Calculated properties

Within B3LYP-D4/C-PCM with no outer waters, the aqueous [Bi(C2H4NO2)2(H2O)3]⁺ ion (roughly pentagonal bipyramidal, singlet, ligand bound by 2 amine N and 2 carboxyl O; ligand, in any protonation state: glycinate) is found to have a shortest bond length from Bi to the ligand's carboxyl O of 2.265 Å, a longest bond length from Bi to the ligand's carboxyl O of 2.302 Å, a shortest bond length from Bi to the ligand's amine N of 2.443 Å, a longest bond length from Bi to the ligand's amine N of 2.505 Å, a shortest bond length from Bi to water of 2.683 Å and a longest bond length from Bi to water of 2.769 Å.